First-principles data

* TaSiC2 (P3m1), (11-20) slab, 6.4 Å thick film: PBE density of states within about 0.2 eV of the Fermi level 0.280 states/eV per atom
* WCoP (Pnma), (010) slab, 3.8 Å thick film: LDA work function 4.85 eV